First-principles data

Compound, Symmetry, Case, experiment, Theory, Remark, Result
CsZnSb, F-43m, -, -, r²SCAN+D3(BJ), -, ΔEf 0.1 eV atom⁻¹
Ga2In4N3As3, Pmm2, -, -, PET-OMAD-S (machine-learned potential), -, bulk modulus B 88 GPa
Ba8Si3GeO16, "Pm, monoclinic", -, -, rigid-ion Morse (force field), -, "ω_max(Γ) of the simulation cell 906.2 cm-1; energy of mixing ΔE_mix (reference states: Ba2SiO4 and Ba2GeO4, both in space group Pnma) 1.636 meV/atom"
MgH2CdO2Cl2, "P3m1, trigonal", -, -, r2SCAN meta-GGA, without LO-TO splitting, top zone-centre optical mode 3741 cm-1
NaCl-type zirconium monosulfide, -, -, "band gap 0 eV (NaCl type, a metal, no gap)", HSE06 hybrid DFT, -, calculated electronic band gap 0.0 eV
TiPt2S3Se3, "Cm, monoclinic", -, -, HSE06+D3(BJ), -, calculated minimum direct band gap 0.891 eV; reciprocal of the direction-averaged inverse hole effective mass 0.646 mₑ
TiMo2, "Cmmm, orthorhombic", -, -, BEEF-vdW, -, calculated electronic band gap 0.0 eV
Mg3Pt2Au, P4/mmm, -, -, DFT (PBEsol), -, lowest optical phonon frequency at Γ (imaginary shown as negative) 61.79 cm-1
Zr2PdAuCu2In2, "P-4m2, tetragonal", in the Zr2PdNiCu2In2 lattice, -, r2SCAN meta-GGA, -, 300 K lattice-scattering resistivity in the basal plane 17.02 uOhm cm; ρph(300 K) along c 18.60 uOhm cm; electron-phonon coupling strength λ 0.226; electron mean free path λ (300 K) 12.32 nm
La4O, "Pm-3m, cubic", -, -, DFT (PBEsol), -, Poisson's ratio (Voigt–Reuss–Hill average) 0.256; isotropic aggregate VP 3.645 km s⁻¹; aggregate shear-wave velocity VS 2.087 km s⁻¹; Debye temperature (elastic) 231.5 K
Cd4ZnS4Te, "I-4m2, tetragonal", -, -, r2SCAN meta-GGA, -, cell volume per atom 26 Å^3/atom
ZrN, R3m, -, "ZrN (phase not stated): band gap 0 eV (metallic, no gap)", HSE06 hybrid DFT, -, calculated electronic band gap 0.0 eV
ReFeB2, Amm2, -, -, MACE-MPA-0 (machine-learned potential), -, cell volume per atom 9 Å^3/atom
LaAsO3, R3m, -, -, DFT-LDA, -, calculated electronic band gap 4.0 eV
NaTlBa2Br6, "R3, rhombohedral", -, -, r2SCAN meta-GGA, -, ΔEf -2.1 eV atom⁻¹
SrMgCuZn, "R3m, rhombohedral", -, -, WC, -, cell volume per atom 23 Å^3/atom
Li2Ge, Cmcm, -, -, DFT (PBEsol), -, cell volume per atom 15 Å^3/atom
CaSnSi2O7, "C2, monoclinic", -, -, rigid-ion Morse (force field), without LO-TO splitting, top zone-centre optical mode 957 cm-1
CaLaSe2, R-3m, -, -, r2SCAN meta-GGA, -, ΔEf -2.2 eV atom⁻¹
Ga4Sn2TeS, I-4, -, -, TM, -, ΔEf -0.1 eV atom⁻¹
V2W, I4/mmm, -, -, LDA+SOC, -, cell volume per atom 13 Å^3/atom
Ga4BP4Sb, "R3m, rhombohedral", at p = 9 GPa, -, r2SCAN meta-GGA, without LO-TO splitting, top zone-centre optical mode 615 cm-1
ScAl4Sb2P3, "P1, triclinic", -, -, r2SCAN meta-GGA, -, low-frequency dielectric constant 12
Ti2As2TeSe, "Imm2, orthorhombic", -, -, r²SCAN+SOC, -, cell volume per atom 19 Å^3/atom